According to r²SCAN+rVV10, a surface C atom (bonded to 3 H, and to C of the adsorbate; 0.2 Å above the adsorbate-free surface's top heavy atom) beside reacted 2,2,6,6-tetramethyl-3,5-heptanedione (enol) (turned into C12H23O2 (with CH3 from the slab, on Si)) on CH3-functionalized a-SiO2 with 4.1 Si-CH3 sites per nm² (coverage 0.34 per nm²) (remark: one small patch, and a learned potential made the glass; other products may be lower) has a bond length C-H of 1.09 Å and a bond length C-C (to the adsorbate) of 1.52 Å. At the ωB97M-V/C-PCM//B3LYP-D4 level, Si–H bond oxidation in Si(OH)2F-H by aqueous HO2⁻ (3 further explicit waters, etchant at 1 mol/L, multistep oxidation) (remark: this method missed its lab check; probably too high, as this functional overestimates saddles with a long O-O bond) shows a Gibbs energy barrier at 25 °C (largest rise from the reactants or any minimum reached first) of 67.9 kJ/mol and a log10 of the Eyring rate per bond in s⁻¹ (25 °C, 1 mol/L of etchant) of 0.9.